Calculated properties

At the r2SCAN on HSE06 geometries level, Ga-site Sr in wurtzite gallium(III) nitride (charge +1, spin 1, about Cs symmetry, nucleus: Ga with 4 N at 1.93 to 1.95 Å, 3.33 Å from the atom with the most spin, mean of 2 alike) (remark: the isotropic part lacks core polarization; in a test radical the isotropic part was over 25% off the all-electron value) shows an isotropic hyperfine parameter a(⁶⁹Ga) of -6.39 MHz and a dipolar hyperfine coupling T(⁶⁹Ga) (A∥ = A_iso + 2T) of 0.29 MHz.